First-principles data

Mo2As3P (Cm)
functional: r²SCAN
E_f: -0.33 eV/atom

NiRh8 (I4/mmm, no. 139)
functional: r²SCAN
bulk modulus B0: 272 GPa

YAg6Ge2 (P4/mmm, no. 123)
functional: r²SCAN
smallest germanium–germanium separation d_min: 2.40 Å
nearest-neighbour Ag–Ge distance: 2.64 Å
smallest silver–silver separation d_min: 2.91 Å
nearest-neighbour Y–Ge distance: 3.17 Å

CoPt2 (I41/amd, no. 141)
functional: r²SCAN
density of states at the Fermi level: 0.80 per eV per atom